Calculated properties

| compound | symmetry | case | functional | remark | result |
|---|---|---|---|---|---|
| CsCdZn3As3 | Pmm2 | mercury at the zinc position (site 2 of 3), 1 in every 12 substituted | DFT (PBEsol) | - | energy of substitution 0.6 eV |
| Ta2NbMoTe8 | Imm2 | P substituting for Te (site 4 of 4), 6.25% P | r²SCAN+rVV10 | - | lattice parameter along the a axis 3.659 Å; unit cell dimension b 27.15 Å; lattice parameter c 6.316 Å; ⟨d⟩ from the doped site to its 3 NNs 2.423 Å; ΔV_atom/V_atom -1.460 % |
| Mg2HgZn2Te5 | Imm2 | - | SOGGA | - | hole effective mass (harmonic mean over directions) 0.372 m₀ |
| Y3NiAl3Ge2 | P-62m | (10-10) facet, 6.0 Å thin film | vdW-DF | - | calculated band-gap energy 0.0 eV |
| Sc3Sb2S | P-3m1 | (11-20) facet, 5.9 Å thin film | r2SCAN meta-GGA | - | surface energy σ 1.1 J/m2 |
| BaMoW2Se3 | P21/m | - | HSE06 hybrid DFT | doubtful: it includes the strain energy of another functional's geometry | ΔHf -0.8 eV atom⁻¹ |
| Hf2In5 | P4/mbm | (100) surface, 15.3 Å film | optB86b-vdW | doubtful: it includes the strain energy of another functional's geometry | surface energy σ 1.4 J/m2 |
| MnCrF5 | C2/c | gallium at the manganese position, 1 in every 4 substituted | r2SCAN meta-GGA | doubtful: the result may have an error that comes from the set-up or the analysis | ⟨d⟩ from the doped site to its 7 NNs 2.101 Å |
| Cu2SiSe3 | Imm2 | neutral selenium on the copper site, 30-atom cell, chemical potentials of the pure elements | r²SCAN+SOC | doubtful: it includes the strain energy of another functional's geometry | formation energy E_f 2.1 eV |
| HfNb4N5 | I4/m | (100) facet, 3.5 Å thin film | HSE06 hybrid DFT | - | calculated band-gap energy 0.0 eV |
| Fe2Ni7 | P-62m | neutral nickel on the iron site, Ni-rich case, periodic cell with 27 atoms | DFT (PBEsol) | - | formation energy E_f 0.3 eV |
| HgGaTeI | - | neutral mercury on the iodine site in a sheet, 36-site supercell | r2SCAN meta-GGA | doubtful | work function Φ 3.9 eV |
| YAsTe | P4/nmm | neutral As-on-Te antisite, 48-atom cell | MS-PBEl | doubtful: the cells may differ in a second way, such as a distortion that only some of them made, so their differences needn't come from the stated change | average DOS within approximately ±0.4 eV of the Fermi level 0.291 states/eV per atom |
| Na5CuAs2 | C2/m | - | WC | - | calculated band-gap energy 0.4 eV |
| CsAlTe2 | I4/mcm | (100) facet, 13.4 Å thin film | r2SCAN meta-GGA | - | EA 2.8 eV |
| CaTi2O4-type MgAl2O4 | - | titanium at the magnesium position, 1 in every 6 substituted | r2SCAN meta-GGA | - | total spin moment ms of the cell 2 μ_B; maximum spin magnetic moment on a single atom 1.454 μ_B |
| Ba3Pd4Zn4 | I-43m | (001) facet, 7.9 Å thin film | r²SCAN-L | - | work function Φ 3.7 eV |
| V3Ru2 | P4/mmm | (110) facet, 4.2 Å thin film | vdW-DF3-opt1 | doubtful: it includes the strain energy of another functional's geometry | surface energy σ 2.8 J/m2 |
| KMg4Sb3 | P4/mmm | copper at the magnesium position, 1 in every 16 substituted | HSE06 hybrid DFT | - | calculated largest spacing between adjacent energy levels near the Fermi level 0.672 eV; maximum spin magnetic moment on a single atom 0.234 μ_B |
| Rh2Ir3Pt3 | C222 | - | DFT (PBEsol) | - | vL (polycrystal) 5.252 km s⁻¹; isotropic aggregate VS 2.886 km s⁻¹; Debye characteristic temperature from elastic data 395.1 K |
| TaAlN2 | P3m1 | - | DFT (PBEsol) | without LO-TO splitting | highest Γ-point phonon frequency 677 cm^-1 |
| La2MnIr4As3 | C222 | - | PBEsol+DMFT | not the ground state | largest screened d-shell local moment in the paramagnetic phase 3.461 μ_B; largest unscreened (instantaneous) d-shell local moment 3.642 μ_B |
| Ge4SSe3 | - | sheet | DFT (PBEsol) | - | valence band maximum below the vacuum level 4.4 eV |
| CaPtGe | P-62m | - | DFT (PBEsol) | - | average DOS within approximately ±0.2 eV of the Fermi level 0.431 states/eV per atom; VRH shear modulus G 37.20 GPa; VRH Young's modulus 99.04 GPa; C11 138.6 GPa; C12 82.46 GPa; C13 72.06 GPa |
| La3Ir2PtSn3 | P-62m | (10-10) surface, 6.5 Å film | v2-sregTM | - | average DOS within approximately ±0.2 eV of the Fermi level 0.645 states/eV per atom |
| Ir2Ga | P2/m | Co substituting for Ir (next to 6 Ga and 7 Ir), 1 in 16 | DFT (PBEsol) | - | energy of substitution 0.2 eV |
| SrMg2PtIn | I4mm | neutral Mg-on-Pt antisite, 25-atom cell, from the pure elements | SevenNet-l3i5 (machine-learned potential) | - | formation energy E_f 2.3 eV |
| W3Mo4 | C2/m | (110) surface, 8.6 Å film | DFT (PBEsol) | - | average DOS within approximately ±0.2 eV of the Fermi level 0.842 states/eV per atom |
| AgHS | Ama2 | (110) facet, 10.8 Å thin film | TPSS | - | calculated band-gap energy 1.6 eV |
| GeSi7 | P-4m2 | cobalt at the silicon position (site 3 of 4), 1 in every 28 substituted | revTPSS | doubtful: it includes the strain energy of another functional's geometry | energy of substitution 1.8 eV |
| In2PSb | P21/m | (010) surface, 11.0 Å film | HSE06 hybrid DFT | - | average DOS within approximately ±0.2 eV of the Fermi level 0.299 states/eV per atom |
| Sr3CoPtO6 | R-3c | indium at the cobalt position, 1 in every 4 substituted | r2SCAN meta-GGA | - | lattice parameter along the a axis 9.593 Å; lattice parameter c 11.38 Å; ⟨d⟩ from the doped site to its 6 NNs 2.210 Å; ΔV_atom/V_atom 1.476 % |